Calculated properties

Crystal  Symmetry  System  Method  Remark  Result
MgGeAs2  I-42d  neutral As vacancy, As-rich  DFT-r2SCAN  -  formation enthalpy 2.36 eV
BaPr$_{2}$Sc$_{2}$O$_{7}$  P4$_{2}$/mnm  $\mathrm{H_{i}}$ defect  r²SCAN with HSE06 band edges  further charges may be stable; 4f levels left out  ε(−/+) − E$_{v}$ 3.20 eV; E$_{c}$ − ε(−/+) 1.98 eV